Computed values

Within MS-B86bl, the (0 1 0) surface plane of Au-In-Sn compound Au3In2Sn (P21/m, #11) (t_film = 3.8 Å) (remark: doubtful) is found to have a N(E) within ~0.2 eV of EF of 0.491 states/eV per atom.
A (0001) film of Cu2Sn3 (about 13 Å thick, with Sb for the outermost Sn) was studied in PBEsol+SOC, where its N(E) within ~0.2 eV of EF equals 0.424 states/eV per atom.
Within DFT-PBEsol, the (11-20) surface of Au3In3BiSb2 (P3m1) (4.6 Å film) (remark: doubtful) is found to have a N(E) within ~0.2 eV of EF of 0.528 states/eV per atom.
Within DFT (r2SCAN), the (1 0 0) surface plane of V-Cr compound VCr8 (I4/mmm, #139) (t_film = 17.0 Å) (remark: doubtful: a missing or small moment may come from starting with too little spin, or none) is found to have a N(E) within ~0.2 eV of EF of 0.773 states/eV per atom.
Within DFT (r2SCAN), the Sc-Pd-Zn-In compound Sc2Pd4ZnIn (R-3m, #166) is found to have a N(E) within ~0.2 eV of EF of 0.507 states/eV per atom.
Within DFT (r2SCAN), the (1 0 0) surface plane of Fe-Pt-Pd compound Fe5Pt5Pd2 (C2/m, #12) (t_film = 18.1 Å) is found to have a N(E) within ~0.2 eV of EF of 0.646 states/eV per atom, a spin polarization near the Fermi level of -45.88 % and a largest atomic spin magnetic moment of 3.344 μB.
Within DFT (LDA), the (100) surface of TaCo5 (Cmmm) (5.3 Å film) is found to have a N(E) within ~0.2 eV of EF of 1.679 states/eV per atom, a spin polarization near the Fermi level of -63.52 % and a largest atomic spin magnetic moment of 1.648 μB.
A slab cut parallel to the (001) plane of Ir-Rh compound Ir2Rh (thickness of about 11 Å, with substitution of the outermost Rh by Ag) was studied in hybrid DFT (HSE06), where its N(E) within ~0.2 eV of EF equals 0.880 states/eV per atom.
Within GAM, the (110) surface of TiNbRu2 (P4/mmm) (10.8 Å film) (remark: doubtful) is found to have a N(E) within ~0.2 eV of EF of 0.793 states/eV per atom.
Within DFT-PBEsol, the (0 0 1) surface plane of Zn-In-Ga compound ZnInGa (C2/m, #12) (t_film = 6.0 Å) (remark: doubtful) is found to have a N(E) within ~0.2 eV of EF of 0.400 states/eV per atom.
Within DFT-PBEsol, the (10-10) surface plane of barium chromium sulfide BaCrS3 (P63/mmc, #194) (t_film = 5.7 Å) is found to have a N(E) within ~0.2 eV of EF of 0.669 states/eV per atom, a spin polarization near the Fermi level of 67.95 % and a largest atomic spin magnetic moment of 1.770 μB.
Within rev-vdW-DF2, the (1 1 0) surface plane of Ru-Cu-Zn compound RuCuZn2 (Fm-3m, #225) (t_film = 8.3 Å) (remark: doubtful: the average over energy may be far from the value at the Fermi level itself, and can even change the other way) is found to have a N(E) within ~0.2 eV of EF of 0.501 states/eV per atom.
Within r2SCAN+SOC, the (1 0 0) surface plane of Ba-Au-Ag-Ga compound BaAu2AgGa (I-4m2, #119) (t_film = 4.4 Å) is found to have a N(E) within ~0.2 eV of EF of 0.390 states/eV per atom.
The (1 1 1) surface plane of lanthanum antimonide La3Sb (Pm-3m, #221) (t_film = 8.5 Å) was studied in hybrid DFT (HSE06), where its N(E) within ~0.2 eV of EF equals 1.133 states/eV per atom.
Within DFT (r2SCAN), the (101) surface of ScHf4Rh5 (P4/mmm) (12.6 Å film) is found to have a N(E) within ~0.2 eV of EF of 0.763 states/eV per atom.
Within vdW-DF2, the (1 1 0) surface plane of yttrium bismuth selenide Y5Bi4Se (I4/m, #87) (t_film = 20.6 Å) is found to have a N(E) within ~0.2 eV of EF of 0.324 states/eV per atom.
Y2Cr2CSi2(1 0 0) (C2/m, #12) (t_film = 12.8 Å) was studied in DFT (r2SCAN) (remark: doubtful), where its N(E) within ~0.2 eV of EF equals 0.388 states/eV per atom, its spin polarization near the Fermi level equals 23.84 % and its largest atomic spin magnetic moment equals 3.094 μB.
C40 niobium disilicide(11-20) (P6422, #181) (t_film = 6.4 Å) was studied in DFT (r2SCAN) (remark: doubtful), where its N(E) within ~0.2 eV of EF equals 0.419 states/eV per atom.
A slab cut parallel to the (110) plane of Sc-Pt compound ScPt (thickness of about 14 Å, with substitution of the outermost Pt by Ir) was studied in hybrid DFT (HSE06), where its N(E) within ~0.2 eV of EF equals 0.442 states/eV per atom.
A slab cut parallel to the (10-11) plane of Mg-Pd-Ga compound MgPd6Ga8 (ca. 12 Å thick, in the ordered crystal's own setting, outermost Ga sites occupied by Al) was studied in DFT (LDA), where its N(E) within ~0.2 eV of EF equals 0.301 states/eV per atom.
A slab cut parallel to the (001) plane of barium nickel germanide BaNiGe (ca. 8 Å thick, in the ordered crystal's own setting, outermost Ge sites occupied by Sn) was studied in DFT (LDA), where its N(E) within ~0.2 eV of EF equals 0.963 states/eV per atom.
The (10-10) surface of CoSn8 (P-62m) (20.8 Å film) was studied in DFT (r2SCAN), where its N(E) within ~0.2 eV of EF equals 0.510 states/eV per atom.
Ti3VC2P2 (P3m1) was studied in DFT-PBEsol, where its N(E) within ~0.2 eV of EF equals 0.511 states/eV per atom, its Voigt–Reuss–Hill shear modulus equals 121.0 GPa, its Young's modulus (Voigt–Reuss–Hill average) equals 304.5 GPa, its single-crystal elastic constant C11 equals 303.9 GPa, its single-crystal elastic constant C12 equals 148.7 GPa and its single-crystal elastic constant C13 equals 154.4 GPa.
Within DFT-PBEsol, the (1 1 0) surface plane of Mg-Ag-Zn compound Mg4Ag5Zn (P4/mmm, #123) (t_film = 4.6 Å) is found to have a N(E) within ~0.2 eV of EF of 0.476 states/eV per atom.
The (1 0 0) surface plane of Ag-In compound Ag2In3 (C2/m, #12) (t_film = 9.0 Å) was studied in DFT (r2SCAN), where its N(E) within ~0.2 eV of EF equals 0.424 states/eV per atom.
the V-Rh compound VRh (P4/mmm, #123) was studied in MS-B86bl, where its N(E) within ~0.2 eV of EF equals 1.048 states/eV per atom and its average Fermi velocity equals 4.500 10⁵ m/s.
A two-dimensional (2D) nanosheet of Sn2Se3 (tin sesquiselenide) (R-3m, #166) (thickness of 2 layers) was studied in DFT (LDA), where its N(E) within ~0.2 eV of EF equals 0.401 states/eV per atom.
Within hybrid DFT (HSE06), the Pt-Ni-Ga compound Pt2Ni5Ga2 (C2/m, #12) is found to have a N(E) within ~0.2 eV of EF of 0.581 states/eV per atom.
Within HISS, the Nb-W compound NbW (Fd-3m, #227) is found to have a N(E) within ~0.2 eV of EF of 0.632 states/eV per atom and an average Fermi velocity of 7.383 10⁵ m/s.
The (0 1 0) surface plane of vanadium selenide V3Se4 (C2/m, #12) (t_film = 8.3 Å) was studied in hybrid DFT (HSE06) (remark: not the ground state), where its N(E) within ~0.2 eV of EF equals 0.104 states/eV per atom, its spin polarization near the Fermi level equals -15.25 % and its largest atomic spin magnetic moment equals 2.276 μB.
Within hybrid DFT (HSE06), the (100) surface of UIr2Ge2 (P4/nmm) (8.3 Å film) (remark: not the ground state) is found to have a N(E) within ~0.2 eV of EF of 0.359 states/eV per atom and a spin polarization near the Fermi level of 1.97 %.
the Hf-Pd-Ga compound Hf6PdGa2 (P-62m, #189) was studied in mBEEF, where its N(E) within ~0.2 eV of EF equals 0.926 states/eV per atom.